Task: estimate the transition-state theory on rev-vdW-DF2//r2SCAN+rVV10 result for the reaction [C4H9S]* + HfCp(NMe2)3 → NMe2* + [C4H9S]Hf(C5H5)(NMe2)2* (HfCp(NMe2)3 = (cyclopentadienyl)tris(dimethylamido)hafnium) at a full inhibitor layer of diethyl sulfide (bound by Et2S → C4H9S* + ½ H2; 2.7 per nm²), less one molecule per cell, on bare Cu(111) (1.48 nm² cell, gas at 10 Pa) (remark: not checked against measurements; an unconfirmed saddle; with estimated vibrations).
Answer: log k (base 10, k in s⁻¹) for the surface reaction from the adsorbed state at 250 °C -6.7

Task: estimate the transition-state theory on HSE06-D3(BJ)//r2SCAN+rVV10 result for the reaction Zr(NMe2)4 → Zr(NMe2)3* + NMe2* (Zr(NMe2)4 = tetrakis(dimethylamido)zirconium) at a full inhibitor layer of bis(dimethylamino)dimethylsilane (bound by SiMe2(NMe2)2 + H* → SiC4H12N* + C2H7N; 2.3 per nm²) on hydroxylated monoclinic ZrO2(-111), with 4.5 bridging OH per nm² (1.33 nm² cell, gas at 10 Pa) (remark: not checked against measurements; from a constrained structure, not a true saddle; the reference layer relaxed to a lower form; with estimated vibrations).
Answer: log k (base 10, k in s⁻¹) for the surface reaction from the adsorbed state at 250 °C -45.4

Task: estimate the transition-state theory on rev-vdW-DF2//r2SCAN+rVV10 result for the reaction RuO4 → RuO3* + O* at a full inhibitor layer of butanal (bound by butanal → C4H7O* + ½ H2; 3.8 per nm²), less one molecule per cell, on clean Ru(0001) surface (1.57 nm² cell, gas at 10 Pa) (remark: not checked against measurements; from a constrained structure, not a true saddle; its electronic state is in doubt; the inhibitors move aside, over an unknown barrier; with estimated vibrations).
Answer: log k (base 10, k in s⁻¹) for the surface reaction from the adsorbed state at 250 °C 12.9

Q: What does transition-state theory on ωB97M-V//r2SCAN+rVV10 give for the reaction [C2H3O2]* + Hf(NMe2)4 → NMe2* + [C2H3O2]Hf(NMe2)3 (Hf(NMe2)4 = tetrakis(dimethylamido)hafnium) at a full inhibitor layer of acetic acid (bound by AcOH + OH* → C2H3O2* + H2O; 3.4 per nm²), less one molecule per cell, on amorphous SiO2 with 4.1 OH/nm² (1.45 nm² cell, gas at 10 Pa) (remark: not checked against measurements; an unconfirmed saddle; one patch of a glass that a learned potential made; the slab has a lower form; with estimated vibrations)?
A: The log k (base 10, k in s⁻¹) for the surface reaction from the adsorbed state at 250 °C is 10.4.

Q: What does transition-state theory on rev-vdW-DF2//r2SCAN+rVV10 give for the reaction O-H* + Hf(MeCp)2Me(OMe) → O-Hf(MeCp)2(OMe)* + CH4 (Hf(MeCp)2Me(OMe) = methoxo(methyl)bis(methylcyclopentadienyl)hafnium) at a full inhibitor layer of trimethoxy(propyl)silane (bound by Si(nPr)(OMe)3 + H* → SiC5H13O2* + CH4O; 2.5 per nm²) on amorphous HfO2 with 6.7 OH per nm² (1.19 nm² cell, gas at 10 Pa) (remark: not checked against measurements; from a constrained structure, not a true saddle; one patch of a glass that a learned potential made; with estimated vibrations)?
A: The log k (base 10, k in s⁻¹) for the surface reaction from the adsorbed state at 250 °C is -36.0.

Task: estimate the transition-state theory on optB88-vdW//r2SCAN+rVV10 result for the reaction AcOH → OAc* + H* (by O-H scission, opening one of the surface's Si-N bonds; AcOH = acetic acid) on β-Si3N4(0001) with mixed OH/NH termination (6.0 and 6.0 groups per nm², respectively) (1.50 nm² cell, gas at 10 Pa) (remark: r2SCAN+rVV10 missed its lab check on sticking probabilities; a higher saddle may lie on the way; a lower path may exist; the slab has a lower form; with estimated vibrations).
Answer: log k (base 10, k in s⁻¹) for the surface reaction from the adsorbed state at 250 °C -4.7

Task: estimate the transition-state theory on rev-vdW-DF2//r2SCAN+rVV10 result for the reaction O-[C5H13O2Si]* + HfCl4 → O-HfCl3* + [C5H13O2Si]Cl at a full inhibitor layer of trimethoxy(propyl)silane (bound by Si(nPr)(OMe)3 + H* → SiC5H13O2* + CH4O; 1.8 per nm²) on TiN(111), with a full layer of O in the places of the next N, and H on one O in three (1.62 nm² cell, gas at 10 Pa) (remark: not checked against measurements; from a constrained structure, not a true saddle; with estimated vibrations).
Answer: log k (base 10, k in s⁻¹) for the surface reaction from the adsorbed state at 250 °C -27.6

Task: estimate the transition-state theory on rev-vdW-DF2//r2SCAN+rVV10 result for the reaction O-H* + MoCl5 → O-MoCl4* + HCl at a full inhibitor layer of aniline (bound by aniline + OH* → C6H6N* + H2O; 4.2 per nm²) on Cu2O(100) with bridging OH at an areal density of 5.6/nm², standing in for copper's native oxide (1.43 nm² cell, gas at 10 Pa) (remark: not checked against measurements; the adsorbed precursor is ionized, so this holds only at about one per cell; with estimated vibrations).
Answer: log k (base 10, k in s⁻¹) for the surface reaction from the adsorbed state at 400 °C -3.9

Task: estimate the transition-state theory on HSE06-D3(BJ)//r2SCAN+rVV10 result for the reaction HfCp(NMe2)3 → Hf(C5H5)(NMe2)2* + NMe2* (HfCp(NMe2)3 = (cyclopentadienyl)tris(dimethylamido)hafnium) on amorphous TiO2 with 4.1 OH per nm² (1.46 nm² cell, gas at 10 Pa) (remark: r2SCAN+rVV10 missed its lab check on sticking probabilities; a higher saddle may lie on the way; one patch of a glass that a learned potential made; the adsorbed molecule has a nearly broken bond; with estimated vibrations).
Answer: log k (base 10, k in s⁻¹) for the surface reaction from the adsorbed state at 250 °C 11.9

Q: What does transition-state theory on optB88-vdW//r2SCAN+rVV10 give for the reaction O-H* + Hf(MeCp)2Me(OMe) → O-Hf(MeCp)2Me* + MeOH (Hf(MeCp)2Me(OMe) = methoxo(methyl)bis(methylcyclopentadienyl)hafnium) on amorphous Al2O3 with 7.2 OH/nm² (2.22 nm² cell, gas at 10 Pa) (remark: r2SCAN+rVV10 missed its lab check on sticking probabilities; a lower path may exist; includes a rearrangement of the surface; one patch of a glass that a learned potential made; the slab has a lower form; with estimated vibrations)?
A: The log k (base 10, k in s⁻¹) for the surface reaction from the adsorbed state at 250 °C is 8.3.

Task: estimate the transition-state theory on ωB97M-V//r2SCAN+rVV10 result for the reaction Ru(CO)3(dmbd·H)* + H2 → RuH(CO)3(dmbd·H)* + H* (with that H on an atom that held the fragment) on amorphous Ta2O5 with 4.7 OH per nm², carrying the product of O-H* + Ru(dmbd)(CO)3 → O-Ru(CO)3(dmbd·H)* (1.27 nm² cell, gas at 10 Pa) (remark: not checked against measurements; one patch of a glass that a learned potential made; the precursor's own reaction is doubtful; the saddle may be that of another motion; the slab has a lower form; with estimated vibrations).
Answer: log k (base 10, k in s⁻¹) for the surface reaction from the adsorbed state at 250 °C 1.4

Q: What does transition-state theory on rev-vdW-DF2//r2SCAN+rVV10 give for the reaction ZrCp(NMe2)3 → Zr(C5H5)(NMe2)2* + NMe2* (ZrCp(NMe2)3 = (cyclopentadienyl)tris(dimethylamido)zirconium) on clean W(110) surface (1.13 nm² cell, gas at 10 Pa) (remark: this method missed its lab check on sticking probabilities; crowded by its periodic images; the adsorbed molecule has a nearly broken bond; with estimated vibrations)?
A: The log k (base 10, k in s⁻¹) for the surface reaction from the adsorbed state at 250 °C is 1.0.

Task: estimate the transition-state theory on HSE06-D3(BJ)//r2SCAN+rVV10 result for the reaction Si-H* + MoO2Cl2 → Si-Cl* + MoHO2Cl on Si(110):H with one Si–H bond per top-layer atom (1.25 nm² cell, gas at 10 Pa) (remark: r2SCAN+rVV10 missed its lab check on sticking probabilities; with estimated vibrations).
Answer: log k (base 10, k in s⁻¹) for the surface reaction from the adsorbed state at 250 °C -0.2

Task: estimate the transition-state theory on HSE06-D3(BJ)//r2SCAN+rVV10 result for the reaction N-H* + Ru(PhEt)(Et-chd) → N-Ru(PhEt)(Et-chd·H)* (Ru(PhEt)(Et-chd) = (1-ethyl-1,4-cyclohexadiene)(ethylbenzene)ruthenium) on NH2/NH3-terminated AlN(0001), with NH2 on 3/4 and NH3 on 1/4 of the topmost Al atoms (1.00 nm² cell, gas at 10 Pa) (remark: r2SCAN+rVV10 missed its lab check on sticking probabilities; a lower path may exist; crowded by its periodic images; the polar slab has an unscreened field; with estimated vibrations).
Answer: log k (base 10, k in s⁻¹) for the surface reaction from the adsorbed state at 250 °C -16.6